DFT results

With HSE03, we obtain for In substituting for Si in β-Si3N4 [P63/m] (1 in 12) (remark: doubtful: the moment doesn't fit the electron count, so bands are partly filled on this k-mesh) a theoretical widest gap near the Fermi level of 4.855 eV, a theoretical gap between filled and empty levels of 0.000 eV, a net spin moment of the cell of 0.742 μB and a largest spin moment on one atom of 0.248 μB. Experiment gives undoped Si3N4 (amorphous) a band gap of 5.0 eV (approximate value).
With DFT (LDA), we obtain for Ga replacing Ge in orthorhombic GeSi11 [#21] (1 out of 4) a theoretical widest gap near the Fermi level of 0.485 eV and a theoretical gap between filled and empty levels of 0.000 eV.
Calculations on an orthorhombic WAg(010) slab [#67] (t_film = 8.9 Å) with r²SCAN+D3(BJ)-ATM yield a work function of 4.64 eV.
Calculations on trigonal NiCo2Pd [#156] with hybrid DFT (HSE06) yield a density of states within about 0.4 eV of the Fermi level of 0.458 states/eV per atom, a spin polarisation near the Fermi level of -46.84 % and a largest spin moment on one atom of 2.099 μB.
With DFT-PBEsol, we obtain for Be replacing Ru in orthorhombic RuB2 (1 out of 8) a density of states within about 0.4 eV of the Fermi level of 0.246 states/eV per atom.
Calculations on a neutral Pb vacancy in Sr2PbGe2 [Cmmm] (30-atom cell, from the pure elements) with DFT (r2SCAN) yield a formation energy of 1.02 eV.
Calculations on Zn on a lattice site (site 1 of 2) in ST12 Ge (1 out of 48) with LC-ωPBE (remark: doubtful) yield a theoretical widest gap near the Fermi level of 4.127 eV and a theoretical gap between filled and empty levels of 4.127 eV.
With HISS, we obtain for a hexagonal Ta2MoN3(11-20) slab [#187] (t_film = 7.3 Å) (remark: doubtful: it includes the strain energy of another functional's geometry) a surface energy of 2.92 J/m².
Calculations on a neutral He interstitial in TaMnGa2 [P4/mmm] (32-atom cell, from the pure elements) with r²SCAN+rVV10 yield a formation energy of 3.08 eV.
With r²SCAN+D3(BJ)-ATM, we obtain for a tetragonal Rh2ZnGe(110) slab [#123] (t_film = 4.2 Å) a work function of 4.76 eV.
With hybrid DFT (HSE06), we obtain for tetragonal Sc4Li3AgSe8 [#82] a density of 4.603 g/cm³, a mean distance to the nearest neighbour of 2.588 Å, a lattice constant a of 9.271 Å, a lattice constant c of 7.893 Å, a mean distance from Ag to its 4 nearest neighbours of 2.663 Å and a mean distance from Li to its 4 nearest neighbours of 2.548 Å.
With DFT-PBEsol, we obtain for the neutral B interstitial in tetragonal Hf4CuGa [#124] (24 atoms/cell) a density of states within about 0.4 eV of the Fermi level of 0.972 states/eV per atom.
With r²SCAN+SOC, we obtain for Al substituting for Ge (site 2 of 3) in Ge2Si [C2221] (1 in 32) (remark: doubtful: it includes the strain energy of another functional's geometry) a substitution energy of 0.65 eV.
With DFT-PBEsol, we obtain for a neutral Si vacancy defect in rhombohedral Sr2CuSi [#160] (vs. pure elements, 28 atoms/cell) a formation energy of 1.99 eV.
Calculations on a tetragonal BaMn2Bi2(100) slab [#139] (t_film = 4.5 Å) with DFT-PBEsol (remark: not the ground state) yield a net magnetic moment of 1.55 μB per atom.
With rMS-RPBEl, we obtain for a slab cut parallel to the (010) plane of TaWMo2 (thickness t ≈ 9 Å (ordered-cell indices)) a density of states within about 0.2 eV of the Fermi level of 0.695 states/eV per atom.
With DFT-PBEsol, we obtain for a neutral Pd vacancy defect (next to 2 Co, 6 Ni and 4 Pd) in monoclinic Co2Pd3Ni3 [#8] (vs. pure elements, 24 atoms/cell) a formation energy of 1.67 eV.
Calculations on Y replacing La (site 1 of 3) in orthorhombic La5Ru2Ga [#69] (1 out of 20) with hybrid DFT (HSE06) yield a substitution energy of -0.14 eV.
Calculations on a neutral La vacancy defect (14-fold site) in orthorhombic La5GeSi2 [#69] (vs. pure elements, 32 atoms/cell) with DFT-PBEsol yield a formation energy of 1.19 eV.
With PBEsol+DMFT, we obtain for Lu replacing La in rhombohedral LiLa2FeO6 [#148] (25% Lu substitution) (remark: not the ground state) a largest lasting moment of a d shell in the paramagnet of 2.844 μB and a largest instantaneous moment of a d shell of 3.110 μB.
With hybrid DFT (HSE06), we obtain for a rhombohedral Ba4Zn2In(10-11) slab [#166] (t_film = 9.8 Å) a theoretical band gap of 0.00 eV.
Calculations on a neutral Co-on-Cu antisite (next to 4 Co, 4 Cu and 4 Pt) in Co3Pt2Cu3 [Pmmm] (32-atom cell, from the pure elements) with PET-OMat-S (machine-learned potential) yield a formation energy of -0.01 eV.
Calculations on a cotunnite-type MnF2(010) slab (t_film = 10.5 Å) with HSEsol (remark: not the ground state) yield an electron affinity of 3.39 eV.
Calculations on tetragonal RhPd3 [#139] with DFT-PBEsol yield a net magnetic moment of 0.28 μB per atom.